DFT results

1. W diffusion along the Σ3(111)[1$\bar{1}$0] symmetric tilt GB in fcc Rh: r2SCAN meta-GGA (remark: this method missed its lab check) E$_{m}$ of the substitutional W–Rh vacancy pair along [1$\bar{1}$0] 2.24 eV, E$_{m}$ of the substitutional W–Rh vacancy pair along [11$\bar{2}$] 2.24 eV